Simulation summary

the (110) zinc blende Sn0.5Ge0.5 surface (H-terminated 4.3 Å slab) was studied in PBE+D3(BJ), where its excess energy per unit surface area vs. the bulk and free H2 molecules equals 0.532 J m⁻².